crystal & space group & method & calculated electronic band gap [eV] & experiment \\
\hline
rutile titanium dioxide & P4$_{2}$/mnm & GW (G₀W₀@LDA) & 3.2 & band gap 3.0 eV (rutile, bulk) \\